With optB88-vdW//r2SCAN+rVV10, we obtain for HfCl4 adsorbed on a full inhibitor layer of CF3C2H4SH (bound by CF3C2H4SH + OH* → C3H4SF3* + H2O; 3.3 per nm²), less one molecule per cell, on amorphous HfO2 with 6.7 OH per nm² (1.19 nm² cell) (remark: not checked against measurements; one patch of a glass that a learned potential made) a molecular adsorption energy (negative if bound) of -1.53 eV.